* single-layer MoSi2N4 contacted by Ti2CCl2: r2SCAN+rVV10 with HSE06 band edges (remark: this method failed a lab check: a barrier's change between two contacts, against spectra) electron barrier height 1.36 eV, hole barrier height 1.02 eV
* zirconium digermanide/zinc sulfide (001) stack: r2SCAN with HSE06 band edges (remark: this method failed a lab check: a barrier's change between two contacts on one III–V crystal; this method failed a lab check: a barrier's change between two nitrides or other such compounds on Si or Ge) electron barrier height 1.19 eV, hole barrier height 2.17 eV
* Pm-3m ScPd3(110) on Pmc21 AlGaN2(100) [wurtzite (11-20)], fit 2: r2SCAN+rVV10 with HSE06 band edges (remark: this method failed a lab check: a barrier's change between two metals on one substrate) electron barrier height 2.29 eV, hole barrier height 2.10 eV
* erbium monosilicide/In2AsP(110) stack: r2SCAN with HSE06 band edges (remark: this method failed a lab check: a barrier's change between two contacts on one III–V crystal; this method failed a lab check: a barrier's change between two nitrides or other such compounds on Si or Ge; 4f levels left out) electron barrier height -0.456 eV, hole barrier height 1.21 eV
* Pm-3m Ti3AlN(100) on F-43m BP(100): r2SCAN+rVV10 with HSE06 band edges (remark: this method failed a lab check: a barrier's change between two metals on one substrate) electron barrier height 0.987 eV, hole barrier height 0.963 eV
* Im-3m V(110) on P63mc GaN(11-20), fit 2: r2SCAN+rVV10 with HSE06 band edges (remark: this method failed a lab check: a barrier's change between two metals on one substrate) electron barrier height 0.711 eV, hole barrier height 2.49 eV
* Zr5Si3 on Ga2AsSb(110): r2SCAN with HSE06 band edges (remark: this method failed a lab check: a barrier's change between two contacts on one III–V crystal; this method failed a lab check: a barrier's change between two nitrides or other such compounds on Si or Ge) electron barrier height 0.141 eV, hole barrier height 0.271 eV
* α-FeSi2/silicon(111) stack: r2SCAN with HSE06 band edges electron barrier height 0.685 eV, hole barrier height 0.434 eV; vs experimental value: FeSi2 on Si: Schottky barrier for electrons 0.98 eV ((111) face, laterally homogeneous, image-force corrected, I/V)